Q: What does DFT-r2SCAN give for the (012) surface of MnPdGe [Pnma]?
A: The γ_surf is 1.23 J/m².

Q: What does r2SCAN+rVV10 give for the BaSbAs₂ (201) surface [C2/m, no. 12]?
A: The γ_surf is 0.63 J/m².

Q: What does DFT-r2SCAN give for the (101) surface of BeB2N2 [Pnnm]?
A: The γ_surf is 0.18 J/m².

Task: estimate the DFT-r2SCAN result for the (11-20) surface of MnFeO3 [R3].
Answer: γ_surf 1.18 J/m²